clean GaN(10-10), band of the N-H stretch of NH bonded to three Ga (one mode per cell) at the reacting site after the step H2O(g) → OH* + H* (at two bonded surface atoms (bare Ga and bare N)), 1.3 nm² cell | r2SCAN+rVV10 (remark: the product may have lower forms) | mean internuclear distance r of the bonds taking part in the stretch 1.022 angstrom | Cartesian interatomic force constant along the bond 39.3 eV/Å²
MeNH2 adsorbed on Ir(111), with a quarter layer of O in fcc hollows (2×2), coverage 0.98 per nm², intact | RPBE (remark: not checked against measurements) | adsorption energy, negative when adsorption is favourable -0.91 eV
isolated neutral Se–I diatomic system, lowest electronic state found, relative to the separate atoms | scalar-relativistic Hartree-Fock (remark: not checked against measurements) | energy relative to the separated atoms at R = 2.2 Å 0.053 eV | energy relative to the separated atoms at R = 2.4 Å -0.643 eV
aqueous-phase [RuF₂(H₂O)₄]2+, octahedral, triplet | ωB97M-V/SMD//B3LYP-D4 with no outer waters | Ru–F Wiberg BO 0.68 | Ru–OH₂ bond order (Wiberg) 0.41
HfN (#225), cobalt impurity atoms dissolved, rich limits set by the pure elements or spontaneous vacancies, ignoring other compounds | r2SCAN meta-GGA (remark: this method missed its lab check) | activation energy for Hf-vacancy-mediated diffusion at equilibrium under Hf-rich conditions, referenced to the most stable site 4.59 eV | equilibrium activation energy Q for diffusion via N vacancies in the Hf-rich limit, measured from its lowest-energy site 2.96 eV | equilibrium activation energy Q for diffusion via Hf vacancies in the N-rich limit, measured from its lowest-energy site 3.34 eV | activation energy for N-vacancy-mediated diffusion at equilibrium under N-rich conditions, referenced to the most stable site 5.25 eV
SiO₂ glass, reaction Si-O + H2S → Si-SH + H-O of one molecule with one Si-O bond, at one 1.61 Å bond picked as typical, with the attacked Si bonded to 4 O, and the leaving O to 2 Si at an angle of 158° to the bond | r2SCAN+rVV10 (remark: this method missed its lab check on reaction energies; a learned potential made the glass) | Δ_rE relative to the infinitely separated molecule and glass, negative if exoergic 1.51 eV
the aqueous cleavage of the Si-N bond of Si(NH2)2(OH)-NHSiH3 (a cluster model of silicon nitride) by water (helped by H2SO4), 3 further explicit waters, etchant at 1 mol/L, its parts already together, associative path | PBE0-D3(BJ)/SMD//B3LYP-D4 (remark: this method missed its lab check; probably overstates the barrier, as another protonated group would leave first; ωB97M-V's Si-N barriers are far below those from measured etch rates) | ΔG‡(25 °C, largest rise from reactants or any earlier minimum) 42.3 kJ/mol | log10 k (Eyring, per bond, k in s⁻¹, 25 °C, 1 M preassociated etchant) 5.4
amorphous HfO₂ surface bearing 6.7 OH groups per nm², reaction O-H* + GaMe3 → O-GaMe2* + CH4 (GaMe3 = trimethylgallium), 1.19 nm² cell | optB88-vdW//r2SCAN+rVV10 (remark: r2SCAN+rVV10 missed its lab check on barriers; one patch of a glass that a learned potential made) | E_a from the adsorbed state 0.53 eV | apparent barrier (transition state vs. separated reactants) -0.51 eV
Mo₃Al (#223), freestanding nanowire (growth direction [100], diameter 0.48 nm), 6 atoms per repeat, as Al2Mo4 | PBEsol on rescaled r2SCAN geometries (remark: not checked against measurements) | formation energy per atom relative to the bulk compound at 0 K (chemical potential of excess atoms taken from aluminum metal) 2.202 eV/atom | surface energy per nominal area at 0 K (excess atoms referenced to Al metal) 2.85 J/m²
organosilicate glass (SiCOH) with one methyl group to each Si (modelled as Si22C22O33H66), reaction Si-CH3 + HCl → Si-Cl + CH4 of one molecule with one Si-CH3 bond, at one 1.84 Å bond picked as typical, with the attacked Si bonded to 3 O and 1 C, and the leaving C to 3 H and 1 Si at angles of 109°, 112° and 112° to the bond | r2SCAN+rVV10 (remark: this method missed its lab check on reaction energies; the glass is a bond-switching model) | overall reaction energy from the separated molecule and glass to the reacted glass and gaseous by-product (negative if exothermic) -1.09 eV
F* on Si-terminated IrSi(011) (lattice axes b < a < c) | rev-vdW-DF2 | change in zero-point vibrational energy (ZPVE) upon adsorption 0.06 eV | net adsorbate charge (Bader partitioning of the electron density) -0.86 e | ΔΦ upon adsorption (1 adsorbate per 1.57 nm²) 0.23 eV | ω_max of the adsorbate (harmonic) 627 cm-1
gas-phase reaction ZnMe(OH) → ZnMe + OH | a collision-limit estimate on PBE0-D3(BJ) (remark: not checked against measurements) | upper bound on log10(k∞/s⁻¹) at 200 °C -28.5 | upper bound on log10(k∞/s⁻¹) at 300 °C -20.6 | upper bound on log10(k∞/s⁻¹) at 400 °C -15.0